At the r2SCAN level, Gd2Be2GeSi in P-6m2 shows a Be–Ge nearest-neighbor distance of 2.26 angstrom, a Be–Si nearest-neighbor distance of 2.26 angstrom and a Gd–Be nearest-neighbor distance of 3.04 angstrom.

According to r2SCAN, LiGaH3 in P21/c has a Ga–H nearest-neighbor distance of 1.59 angstrom and a Li–H nearest-neighbor distance of 1.89 angstrom.

At the r2SCAN level, LiSiB6 in Cmce shows a smallest boron–boron separation d_min of 1.76 angstrom, a Si–B nearest-neighbor distance of 2.02 angstrom and a Li–B nearest-neighbor distance of 2.29 angstrom.

According to r²SCAN+U, Cs4Fe2O5 in C2/c has a Fe–O nearest-neighbor distance of 1.83 angstrom and a Cs–O nearest-neighbor distance of 2.88 angstrom.

At the r²SCAN+rVV10 level, Rb5AuH4 in C2/m shows a Rb–H nearest-neighbor distance of 2.90 angstrom and a Rb–Au nearest-neighbor distance of 3.28 angstrom.

According to r²SCAN+rVV10, C18H15BrNO3P in P-1 has a H–N nearest-neighbor distance of 1.02 angstrom, a C–H nearest-neighbor distance of 1.08 angstrom, a smallest carbon–carbon separation d_min of 1.38 angstrom, a C–O nearest-neighbor distance of 1.40 angstrom, a P–O nearest-neighbor distance of 1.47 angstrom and a C–Br nearest-neighbor distance of 1.90 angstrom.

At the r²SCAN+rVV10 level, Na5AsS4Cl2 in Amm2 shows an As–S nearest-neighbor distance of 2.17 angstrom and a Na–Cl nearest-neighbor distance of 2.61 angstrom.

According to r2SCAN, Sr3Rh2PaO9 in C2/m has a Rh–O nearest-neighbor distance of 1.97 angstrom, a Pa–O nearest-neighbor distance of 2.13 angstrom and a Sr–O nearest-neighbor distance of 2.56 angstrom.

According to r2SCAN, BaCu2Al3 in Cmcm has a Cu–Al nearest-neighbor distance of 2.51 angstrom and a Ba–Al nearest-neighbor distance of 3.40 angstrom.

According to r2SCAN, Ca2LaZn3 in Cmmm has a La–Zn nearest-neighbor distance of 3.16 angstrom and a Ca–Zn nearest-neighbor distance of 3.18 angstrom.

According to r²SCAN+rVV10, KRaP in Pnma has a Ra–P nearest-neighbor distance of 3.29 angstrom and a K–P nearest-neighbor distance of 3.39 angstrom.

According to r2SCAN, Ba3Au in P4/mmm has a Ba–Au nearest-neighbor distance of 3.45 angstrom and a smallest barium–barium separation d_min of 3.72 angstrom.

According to r2SCAN, ScAu6In in C2/m has a smallest gold–gold separation d_min of 2.89 angstrom, an Au–In nearest-neighbor distance of 2.90 angstrom and a Sc–Au nearest-neighbor distance of 2.90 angstrom.

At the r²SCAN+rVV10 level, Ra3ThS7 in Imm2 shows a smallest sulfur–sulfur separation d_min of 2.10 angstrom, a Th–S nearest-neighbor distance of 2.83 angstrom and a Ra–S nearest-neighbor distance of 3.22 angstrom.

At the r2SCAN level, Ba2RhAg2 in C2/m shows a Rh–Ag nearest-neighbor distance of 2.73 angstrom and a Ba–Rh nearest-neighbor distance of 3.08 angstrom.

At the r²SCAN+rVV10 level, La6Ir2AuTe3 in C2/m shows a La–Ir nearest-neighbor distance of 2.91 angstrom, a La–Au nearest-neighbor distance of 3.09 angstrom and a La–Te nearest-neighbor distance of 3.22 angstrom.

According to r²SCAN+rVV10, C6H8AgIN2 in P-1 has a N–H nearest-neighbor distance of 1.02 angstrom, a C–H nearest-neighbor distance of 1.08 angstrom, a C–N nearest-neighbor distance of 1.34 angstrom, an Ag–N nearest-neighbor distance of 2.33 angstrom and an Ag–I nearest-neighbor distance of 2.82 angstrom.

According to r2SCAN, Hf3CuC in Cmcm has a Hf–C nearest-neighbor distance of 2.26 angstrom and a Hf–Cu nearest-neighbor distance of 2.70 angstrom.

According to r²SCAN+rVV10, TlCuTe in P-6m2 has a Cu–Te nearest-neighbor distance of 2.52 angstrom and a Tl–Cu nearest-neighbor distance of 3.53 angstrom.

At the r²SCAN+rVV10 level, Rb2MnAlSe4 in Fddd shows an Al–Se nearest-neighbor distance of 2.39 angstrom, a Mn–Se nearest-neighbor distance of 2.43 angstrom and a Rb–Se nearest-neighbor distance of 3.56 angstrom.

At the r²SCAN+U level, Rb2Cu3FeF12 in P1 shows a Cu–F nearest-neighbor distance of 1.88 angstrom, a Fe–F nearest-neighbor distance of 1.91 angstrom and a Rb–F nearest-neighbor distance of 2.86 angstrom.

At the r2SCAN level, MgRuP in Pnma shows a Ru–P nearest-neighbor distance of 2.34 angstrom and a Mg–P nearest-neighbor distance of 2.69 angstrom.

According to r²SCAN+U, Ba4CeV3O12 in Im-3m has a V–O nearest-neighbor distance of 1.88 angstrom, a Ce–O nearest-neighbor distance of 2.19 angstrom and a Ba–O nearest-neighbor distance of 2.88 angstrom.

According to r²SCAN+U, Ca2MnO3(PO4) in Cm has a P–O nearest-neighbor distance of 1.53 angstrom, a Mn–O nearest-neighbor distance of 1.65 angstrom and a Ca–O nearest-neighbor distance of 2.29 angstrom.